| Formula | Case | Functional | Remark | Result |
|---|---|---|---|---|
| diamond cubic Si | C-Pt pair (C_i–Pt_Si), charge -1, spin 1/2, about Cs symmetry, nucleus: Si with 1 C at 1.87 Å, 3 Si at 2.30 to 2.51 Å and 1 Pt at 2.40 Å, 1.87 Å from the atom with the most spin, mean of 2 alike | r2SCAN on HSE06 geometries | the isotropic part lacks core polarization | isotropic part of the ²⁹Si hyperfine tensor 24.7 MHz; ²⁹Si dipolar hyperfine coupling T (A∥ = a_iso + 2T) -0.91 MHz |
| β-Si3N4(0001) with 6.0 NH2/nm² and 6.0 NH/nm² | band of the scissor of NH2 bonded to Si (mixed with the antisymmetric deformation of CH3 bonded to N; one mode per cell) at the reacting site after the step N-H* + SiMe2(NMe2)2 → N-SiMe2(NMe2)* + HNMe2, 1.5 nm² cell | r2SCAN+rVV10 | the product may have lower forms | fraction of the band's vibrational character from the assigned motion 68 % |
| amorphous InGaZnO4 | O atom (of a hydroxyl; neighbours Ga at 1.95 Å (which has 4 O), In at 2.31 Å (5 O), In at 2.37 Å (5 O); H at 0.983 Å; 0.98 Å from the defect) at interstitial H (charge +1; as a hydroxyl; nearest metals Ga at 2.4 Å, Ga at 2.6 Å, In at 2.7 Å, In at 2.8 Å and In at 2.8 Å), 1 eV broadening, energy scale calibrated to ZnO's measured peak | r2SCAN with half a core hole | not checked against measurements; a learned potential made the glass | O K-edge σ_abs at peak 1 of 2 1.73 Mb; X-ray absorption cross-section σ at the 2nd of 2 O K-edge peaks 0.52 Mb |
| 2-atom tin nucleus on the surface of monolayer MoS2 | lowest flat-lying form | r2SCAN+rVV10 | - | closest Sn···Sn contact within the cluster 2.83 Å; shortest distance to a surface S atom 2.56 Å; Bader charge transfer from the cluster to the support (positive when the cluster loses electrons) 0.51 e; total Hirshfeld spin moment of the cluster 0.0 Bohr magnetons; energy to detach the cluster from the support with its shape held frozen (positive if bound) 1.38 eV |
| amorphous 2:1:1 indium-gallium-zinc oxide | hydroxyl's H at interstitial H (charge +1) | r2SCAN | such values missed their lab check, which had only other elements; a learned potential made the glass; some sites aren't minima in HSE06; some sites include a lasting rearrangement of the glass | ²H nuclear quadrupole coupling constant C_Q (mean absolute value, 27 sites) 0.228 MHz; unsigned quadrupolar coupling C_Q of the ²H nucleus, lowest value among 27 sites 0.142 MHz; ²H quadrupole coupling e²qQ/h (C_Q), largest magnitude among 27 sites 0.299 MHz; 1σ spread in the magnitude of C_Q(²H) across 27 sites 0.050 MHz; unsigned quadrupolar coupling C_Q of the ²H nucleus, average of the 6 sites where its oxygen atom has bonds to 2 In and 1 Zn 0.232 MHz; size of the quadrupole coupling C_Q of ²H (mean over the 7 sites where its O is bonded to 3 In) 0.260 MHz |
| amorphous 1:3:6 indium-gallium-zinc oxide | Ga atom (with a share of the trapped electrons; neighbours O at 1.83, 1.86 and 2.04 Å; nearest metal Ga at 2.41 Å; 1.7 Å from the defect) at an O vacancy holding one H (charge -1; as H on metal; the missing O was bonded to 1 In, 2 Ga and 1 Zn; nearest metals Ga at 1.7 Å, Ga at 1.7 Å, Zn at 1.9 Å, In at 2.6 Å and Ga at 3.2 Å) | HSE06 on r2SCAN geometries | such values missed their lab check; a learned potential made the glass; metals trap two of the electrons, and in HSE06 such forms are almost never as stable as charge +1 | ⁷¹Ga quadrupole coupling C_Q (eQV_zz/h) 31.2 MHz; EFG asymmetry parameter η 0.55 |
| gas-phase dissociation Rh(MeCp) → Rh + MeCp | - | ωB97M-V//ωB97X-D3(BJ) | not checked against measurements; a ground state's spin is unsure; an atom's spin-orbit lowering may be too small | 0 K bond dissociation energy 3.19 eV |
| MoCl4(g) = Mo(s) + 2 Cl2(g) | - | r2SCAN+rVV10//rev-vdW-DF2 | this method missed its lab check, putting depositions too far uphill | reaction energy from total electronic energies 4.68 eV; reaction free energy ΔG(T = 200 °C, pi = 1 bar for each gas) 4.20 eV; reaction free energy ΔG(T = 300 °C, pi = 1 bar for each gas) 4.11 eV; reaction free energy ΔG(T = 400 °C, pi = 1 bar for each gas) 4.02 eV |